With r2SCAN on HSE06 geometries, we obtain for the Si-Si pair (SiGa–SiGa) in zinc blende GaP (F-43m, #216) (charge +1, spin 1/2, about C2v symmetry, nucleus: Ga with 4 P at 2.36 to 2.37 Å, 6.69 Å from the atom with the most spin, mean of 2 alike) an atomic spin population (Voronoi partitioning) of 0.001 electrons. Calculations on an MFM capacitor at V = 0 (film: Pca21 Hf0.5Zr0.5O2 (001), both electrodes: Mo (110)) (8 cation planes thick, ordered alloy, bcc Mo strained to fit the film, abrupt single-domain model, polarization counted from cubic fluorite, with Mg in place of all the outermost cations and 1 O removed for each outermost cation at its top interface, polarized toward the top interface) with r2SCAN+rVV10 (remark: not checked against measurements; the film became distorted at an interface) yield a Φ_n(top interface) − Φ_n(stoichiometric top interface) of 0.81 eV. With r2SCAN ΔSCF, we obtain for a Zr atom (bonded to 4 O at 1.99 to 2.34 Å and 1 N at 2.11 Å; bonded to the added N; 2.3 Å into the orthorhombic Hf0.5Zr0.5O2 from the electrode's outer plane that the polarization points away from) at N on O's site (1.8 Å into the orthorhombic Hf0.5Zr0.5O2 from the electrode's outer plane that the polarization points away from) in a stack of orthorhombic Hf0.5Zr0.5O2 between W(001) electrodes (remark: atoms' shifts narrowly missed their lab check; one small model of the interface; without the defect, a final state screened by an electron from the metal, up to 1 eV under the poorly screened one; a final state screened by an electron from the metal, up to 1 eV under the poorly screened one) a defect-induced shift in the Zr 3d binding energy of the same atom of 0.46 eV. With HSE06+D3(BJ)//r2SCAN+rVV10, we obtain for an adsorbed W monomer on clean WO3(001) (monoclinic phase) (unreacted with the surface) (remark: the same calculation in r2SCAN+rVV10 missed its lab check; may include a change of the surface itself; an atom lies within the surface; rests on an intact structure that is metastable against reacting with the surface) an adatom adsorption energy vs. free atom, sign chosen so that positive means bound of 5.79 eV. Calculations on a Zn atom (bonded to 4 O at 1.92 to 1.99 Å) in amorphous Ga-Zn-O with Ga:Zn = 5:1 (defect-free, quenched sample 6) with LAK on r2SCAN geometries (remark: such values missed their lab check; a learned potential made the glass) yield a C_Q(⁶⁷Zn) of -15.2 MHz. With r2SCAN, we obtain for Mg diffusion by exchange with a vacancy in NZr (Fm-3m, #225) (on Zr's site, paired with a vacancy of Zr) a q_Bader(Mg) at the transition state of 1.70 e, a magnetic moment of Mg at the transition state of 0 Bohr magnetons, a V_rel (saddle point) of 1.3 Å^3, a d_min(Mg-N) at the TS of 2.07 Å and a d_min(Mg-Zr) at the TS of 2.66 Å. With LDA, we obtain for anion-doped polar o-ZrO2 with 3.12% of the anion sites occupied by N and 1.56% of the O sites vacant as charge compensation ((111) film at +2% biaxial strain, Zr32O61N2 cell, uniform polarization reversal through the tetragonal structure) (remark: not checked against measurements; the tetragonal structure is distorted) a reaction energy of polarization switching, E_final − E_initial, without dopant rearrangement of 6.6 meV per formula unit and a switched charge density along c divided by two (P_s) of 46.1 μC/cm2. Calculations on gallium substituting for aluminum near the interface of amorphous Al2O3 on amorphous InGa3Zn2O8 (2.0 Å into the amorphous Al2O3 from interface 2, at a site bonded to 4 O) with TASK (remark: one site in one model; one charge is only metastable; the glass itself may hold the carrier; the same calculation in HSE06 missed its lab check) yield a defect level (+1/0) above E_V of a-InGa3Zn2O8 of -0.21 eV. Calculations on HF-mediated Si–N bond cleavage in the Si(NH2)3-NH2 cluster model of SiN_x in water (1 further explicit water, etchant at 1 mol/L, associative path) with r2SCAN-D4/SMD//B3LYP-D4 (remark: this method missed its lab check) yield a ΔG(separated reactants → reactant complex) at 25 °C of -7.9 kJ/mol, a ΔG of TS1 for Si-F bond formation at 25 °C with respect to the separate reactants of 9.8 kJ/mol, a free energy of intermediate 1 (adduct) at 25 °C with respect to the separated reactants of -55.9 kJ/mol, a relative Gibbs energy of the adduct INT2 (25 °C, separated reactants as zero) of -55.8 kJ/mol, a Gibbs free energy of TS2 (Si–N bond cleavage) relative to the separated reactants at 25 °C of -37.6 kJ/mol and a Gibbs free energy of the product complex relative to the separated reactants at 25 °C of -101.7 kJ/mol. Calculations on an ordered monolayer of the thiol C11H24OS (R-SH → RS* + ½ H2, R = 11-hydroxyundecyl) on bare Ta(110) substrate (4.35 molecules per nm², 1 per cell) with rev-vdW-DF2 (remark: this kind of calculation missed its lab check; such changes were mostly too negative; its size may be too small, as electrons may leak into the layer) yield a Φ_coated − Φ_uncoated of -3.23 eV. Calculations on Te-site-doped CdTe (F-43m) with 9.0×10²⁰ N atoms per cm³ (6.25% of that sublattice) (periodic array of neutral dopants, at the undoped r2SCAN+rVV10 lattice, no spin-orbit coupling) with HSE06 on r2SCAN geometries (remark: this method missed its lab check) yield a Burstein–Moss shift ΔE_BM (undoped host, rigid bands, same hole concentration) of 0.392 eV, a Drude effective mass for an equal density of holes in the rigid bands of the undoped host of 0.616 mₑ and an unscreened intraband plasma energy ħω_p of the dopant-free host with the Fermi level rigidly shifted to the same hole density of 1.42 eV. With r2SCAN+rVV10//rev-vdW-DF2, we obtain for atomic Si adsorbed on Co/Si-terminated CoSi2(110) (remark: the same calculation in rev-vdW-DF2 missed its lab check) an E_f (vs. SiH4(g), H2(g)) of -0.26 eV. With RPBE, we obtain for an Ir dopant on a Ta site (IrTa) in rock salt CTa (Fm-3m, #225) (remark: not checked against measurements) a principal value of the isotropic elastic dipole tensor, P (positive = expansive) of -1.3 eV. Calculations on an O atom (bonded to 2 In and 2 Zn at 2.02 to 2.24 Å) in amorphous In-Zn-O with In:Zn = 1:3 (defect-free, quenched sample 6) with LAK on r2SCAN geometries (remark: such values missed their lab check; a learned potential made the glass) yield a ¹⁷O quadrupole coupling constant (C_Q) of 1.87 MHz. Calculations on a surface Ag atom (bonded to H and 9 Ag; level with the adsorbate-free surface's top heavy atom; one of 4 alike) beside the adsorbed product of the step H2 → H* + H* (H2 dissociates at a bond to H) on adsorbate-free Ag(111) (coverage 0.87 per nm²) with r2SCAN+rVV10 (remark: the product may have lower forms) yield an Ag–H bond length of 1.91 Å, a smallest bonded Ag–Ag distance of 2.87 Å and an upper end of the Ag–Ag bond-length range of 2.93 Å. Calculations on a neutral Be atom on In's site in clean InSb (110) facet (1.80 nm² cell) with HSE06-D3(BJ)//r2SCAN+rVV10 (remark: r2SCAN+rVV10 missed its lab check; its electronic state is in doubt) yield a segregation energy from the sixth atomic layer to the top atomic layer, negative if favourable of 0.29 eV, an energy change on moving the atom from the sixth layer to the second layer of 0.09 eV, a total-energy difference E_3rd layer − E_6th layer of -0.02 eV and a segregation energy to the 4th atomic layer from the 6th (negative = energetically favored) of -0.02 eV. Calculations on Bi on Mo's site in amorphous MoN (mean over sites) with PBEsol on r2SCAN geometries (remark: not checked against measurements; a learned potential made the glass) yield a substitutional energy with respect to bulk bismuth and bulk molybdenum of 4.18 eV. With ωB97M-V//ωB97X-D3(BJ), we obtain for the homogeneous gas-phase protolytic reaction between Al(CH3)2Cl and CH3CH2OH producing Al(CH3CH2O)(CH3)Cl and CH4 an Eckart-barrier tunneling enhancement factor at the highest saddle point at 100 °C of 1, an Eckart-barrier tunneling enhancement factor at the highest saddle point at 200 °C of 1, an Eckart-barrier tunneling enhancement factor at the highest saddle point at 300 °C of 1 and an Eckart-barrier tunneling enhancement factor at the highest saddle point at 400 °C of 1. Calculations on the Y-H pair (Y_{Ca}–H_{i}) in CaF2 (Fm-3m, #225) (charge 0, C4v symmetry, local vibrational mode: the 3rd highest of 3, mostly of atoms other than the defect's H) with HSE06 at r2SCAN's lattice (remark: may lie within the host's longitudinal optical band) yield an ω_harm of 454 cm⁻¹. Calculations on the gas-phase dissociation SbMe2(OSiMe3) → SbMe2 + OSiMe3 with CCSD(T)//ωB97X-D3(BJ) (remark: not checked against measurements) yield a bond dissociation energy at 0 K of 3.84 eV. Calculations on an O atom (bonded to 3 In and 1 Zn; 2.96 Å from the defect) at an O vacancy holding one H (charge -1; as H on metal; the missing O was bonded to 3 In and 1 Zn; nearest metals In at 2.2 Å, In at 2.2 Å, Zn at 2.3 Å, In at 2.3 Å and In at 3.1 Å) in amorphous In-Zn oxide (In:Zn = 1:2) with r2SCAN (remark: not checked against measurements; a learned potential made the glass; it may ionize in a larger cell; metals trap two of the electrons, and in HSE06 such forms are almost never as stable as charge +1; without the cell's charged background, about 0.2 eV higher per unit of positive charge; with the core hole its sign may differ) yield an initial-state ΔBE(O 1s) vs. the O mean in the defect-free film of 0.36 eV and an initial-state ΔBE(O 1s) vs. the same atom without the defect of 0.08 eV. With HISS + transition-state theory with r2SCAN prefactors, we obtain for H interstitial defect in amorphous InGaZnO4 (168-atom sample no. 6) (remark: a learned potential made the glass; the activation energy is too high, to judge by measurements) a log₁₀(D₀ / cm² s⁻¹) for charge state +1, 100–400 °C of -1.3. Calculations on O at an interstitial site in amorphous In-Ga-Zn oxide (In:Ga:Zn = 5:1:6 at. ratio) (at a site where it rests at charge 0 as a peroxide ion, with O bonded to Ga at 1.88 Å, In at 2.37 Å, and O bonded to Zn at 2.01 Å, Zn at 2.12 Å, In at 2.36 Å, Fermi level at the conduction band minimum, against ½O2) with r2SCAN (remark: a learned potential made the glass; not checked against measurements, and a related check on crystals missed; a single hole may be bound too weakly; one site in one model; includes a lasting rearrangement of the glass) yield a defect formation energy, q = -1 of 0.07 eV. With harmonic transition-state theory on RPBE//rev-vdW-DF2, we obtain for the surface reaction AlCl3* + CuI* → AlCl3I* + Cu* on an Al/Cu-terminated θ-CuAl2(101) slab (remark: only an estimate, as no saddle converged; further bonds break past the saddle) a log10 of the forward rate constant in site⁻¹ s⁻¹ at 200 °C and unit coverages of 2.3, a log10 of the forward rate constant in site⁻¹ s⁻¹ at 300 °C and unit coverages of 4.1, a log10 of the forward rate constant in site⁻¹ s⁻¹ at 400 °C and unit coverages of 5.3 and a log10(k_rev/s⁻¹) at 300 °C, per site at unit coverages of 11.0.